r2SCAN run on amorphous InGaO_x with In/Ga = 1/5 (atomic ratio) (remark: a learned potential made the glass; this method's gaps are too narrow, to judge by measurements; larger cells give narrower gaps) finished: computed band gap including tail states = 2.00 eV
HSE06 run on amorphous InWO_x with In/W = 14/1 (atomic ratio) (remark: a learned potential made the glass; not checked against measurements; this method's gaps are too narrow, to judge by measurements on In-Ga-Zn oxides; larger cells give narrower gaps) finished: computed band gap including tail states = 2.20 eV
r2SCAN on r2SCAN+rVV10 cells run on borosilicate glass with four B to 15 Si (remark: the glass is a bond-switching model) finished: computed band gap including tail states = 6.36 eV
r2SCAN on r2SCAN+rVV10 cells run on SiO2 in the amorphous state (remark: a learned potential made the glass) finished: computed band gap including tail states = 6.39 eV